At the r2SCAN level, CuAl4O8H3 (P-6m2) shows a mean atomic volume of 8 A^3/atom.